Computed values

formula	space group	method	result
Y₄N₂Te₃	No. 52	HSE06	computed Eg 2.23 eV
Au₆PdHf₂	No. 12	r2SCAN	C_abs/V of a small sphere in water (400–700 nm) 14 μm²/μm³; C_abs/V of a small sphere in water (700–1350 nm) 5.4 μm²/μm³
CoBaSiO₄	No. 173	r2SCAN+U	shear modulus 33.6 GPa; elastic modulus 87.9 GPa; Poisson's ratio ν 0.31; mass density 4.58 g/cm3; incompressibility K 76.0 GPa; universal anisotropy index (5G_V/GR + KV/KR − 6) 0.17
WCoBa₂O₆	No. 225	r2SCAN+U	electron DOS effective mass 2.3 mₑ; conduction-band effective DOS at 300 K 8.9e+19 per cm³; gap to the next-higher conduction band in the same spin channel 0.58 eV; effective mass of a hole (m*h) 5.7 mₑ; effective hole mass for density of states calculations 9.7 mₑ; NV (300 K) 7.5e+20 per cm³